aluminum(111)/beryllium(0001) interface / r2SCAN+rVV10 / work of separation: 2.11 J m-2 / closest atomic contact across the interface: 2.36 angstrom / ΔΦ (Al relative to Be): -1.31 eV